Calculated properties

a-InGaZnO4 (low density, 5.24 g/cc), Zn atom (bonded to 4 O; 2.36 Å from the defect) at interstitial H (charge +1; as a hydroxyl; nearest metals Ga at 2.4 Å, Zn at 2.4 Å, In at 3.1 Å, Ga at 3.3 Å and Ga at 3.3 Å)
functional: r2SCAN
remark: not checked against measurements; a learned potential made the glass; without the cell's charged background, about 0.2 eV higher per unit of positive charge; with the core hole its sign may differ
Zn 1s BE shift (initial state only) vs. mean Zn BE of the defect-free film: 0.32 eV
initial-state ΔBE(Zn 1s) vs. the same atom without the defect: 0.29 eV